Computed values

* Sb4As2TeS3 (Cm): r²SCAN-L (remark: doubtful: it includes the strain energy of another functional's geometry) mixing energy relative to Sb2AsS2 and Sb2AsTe2 in the C2/m structure 2.856 meV atom⁻¹